DFT results

formula; space group; case; method; remark; result
NiO2; I4/m, #87; -; r2SCAN+U; -; formation enthalpy -0.64 eV atom⁻¹
RbBaAsSe4; Pnma, #62; -; r2SCAN+rVV10; -; volume per atom 32.6 Å3/atom
calcite-type GaBO3; -; temperature: 300; HSE06; -; lattice thermal conductivity along the c axis at 300 K (BTE, HSE06) 15.87 W/(m K)
Ba6SrCa2Al6O18; R-3m; -; r2SCAN; -; K_0 100 GPa
BiMnSbO6; P312, #149; -; r2SCAN+rVV10; -; net magnetic moment μ 0.00 μB per atom
Sr2Cu3Zn8Al6; R-3m, #166; -; r2SCAN; -; electrical resistivity of a square nanowire 8 nm wide at 300 K (r2SCAN) 41.4 micro-ohm cm
LiTi2O4; Imm2; -; r2SCAN; -; net magnetic moment μ 0.00 μB per atom
ScSiTe3; R-3, #148; temperature: 300; Boltzmann equation in r2SCAN+rVV10; relaxed again to a c axis 8% shorter than its try's; "lattice thermal conductivity (κ_xx + κ_yy + κ_zz)/3 at 300 K (r2SCAN, BTE) 4.71 W/(m K); worst-direction phonon thermal conductivity k_ph at 300 K (Boltzmann transport, r2SCAN) 1.13 W/(m K); max-to-min anisotropy ratio of the phonon thermal conductivity at 300 K from r²SCAN BTE calculations 5.76; mean relative phonon linewidth at 300 K (BTE, r2SCAN) 1.05 %; r2SCAN BTE coherent share of κ_lat at 300 K 1.68 %"